First-principles data

| formula | symmetry | case | functional | remark | surface energy σ [J/m^2] |
|---|---|---|---|---|---|
| ruthenium thallium fluoride (RuTlF6) | R-3m, no. 166 | (11-20) surface, slab thickness = 3.8 Å | optPBE-vdW | doubtful: it includes the strain energy of another functional's geometry | 0.21 |
| AlB2As3 | I-4m2, no. 119 | (100) surface, slab thickness = 7.1 Å | MACE-MPA-0 (machine-learned potential) | - | 0.64 |